Simulation summary

We ran HSE06 on ordered W₀.₅Mo₀.₅O₃ (R3m) and found that its theoretical smallest direct gap is 3.372 eV.

We ran HSE06+BSE on AgAlS2 (Pna21) and found that its refractive index at 589 nm with excitons is 2.520. In the lab, AgAlS2 (chalcopyrite, I-42d) shows a refractive index of 2.3.

We ran r2SCAN on Zr4HfAlN6 (C2/m) (-1% biaxial strain in the (001) plane) and found that its longest distance from Zr to its first shell of neighbours is 2.455 Å and its strain normal to the (001) plane is 0.650 %.

When magnesium hexafluorozirconate (MgZrF₆) (P4/mmm) (P4/mmm ordering, 67% unlike pairs) is calculated with PBEsol, the energy relative to the Fm-3m order is 81.74 meV/atom.

When MgZn5Se2Te4 (P3m1) (on the lattice of MgCd5Se2Te4) is calculated with PBEsol, the elastic constant C33 is 55.64 GPa and the elastic constant C44 is 16.17 GPa.

When Al₄NP₂As (Pm) (using the Ga₄NP₂As cell parameters) is calculated with r²SCANh, the theoretical smallest direct gap is 0.605 eV.

We ran PBEsol+D3(BJ) on Ga4SbAs3 (Pm) (remark: doubtful: it includes the strain energy of another functional's geometry) and found that its energy relative to the P63mc order is 4.649 meV/atom.

When C₁₆F₈I₂ (P2₁/c) (under 2 GPa pressure) is calculated with HSE06+D3(BJ) (remark: doubtful), the electron effective mass is 2.25 electron masses.